First-principles data

## CaLiSb in #186
r2SCAN results
density: 3.78 g/cm3
E_hull (compound itself excluded from the hull): 28 meV per atom
crystal binding energy relative to isolated atoms: 3.15 eV atom⁻¹

## BeNaP in #194
HSE06 results
calculated band-gap energy: 2.16 eV

## GaScO3 in #161
r2SCAN results
remark: without LO-TO splitting
highest optical phonon frequency at Γ: 664 1/cm

## Pt2KSi2 in #139
r2SCAN results
density: 8.45 g/cm3
crystal binding energy relative to isolated atoms: 4.84 eV atom⁻¹
total DOS at the Fermi energy: 0.411 per eV per atom

## WTbC2 in #62
r2SCAN results
spin polarization of the current (negative for minority spin): 0.0 %
min. plasma freq. over all directions: 2.48 eV
intraband plasma frequency maximised over crystal directions: 3.67 eV
ρλ: 22.5 10⁻¹⁶ Ω m²
best-axis ρλ product: 17.9 10⁻¹⁶ Ω m²
resistivity times electron mean free path along the axis where the product is largest: 32.9 10⁻¹⁶ Ω m²

## ZnMg2As2 in #137
HSE06 results
volume: 22.4 Å3/atom

## Ca2PoI2 in #166
HSE06+D3 results
calculated direct gap Eg^dir: 3.79 eV
density: 5.00 g/cm3
E_hull (compound itself excluded from the hull): 9 meV per atom

## BiI2Br in #12
r2SCAN+D4, averaged at 300 K results
average effective mass of holes: 1.58 m_0

## BeK4P2 in #166
r2SCAN+rVV10 results
εs: 7.6

## Lu2C3N6 in #167
r2SCAN results
formation energy per atom: -0.91 eV atom⁻¹

## Ti4MoSb in P-3m1
r2SCAN results
net spin moment: 0.00 μ_B/atom

## B19 IrMo in #51
r2SCAN results
net spin moment: 0.00 μ_B/atom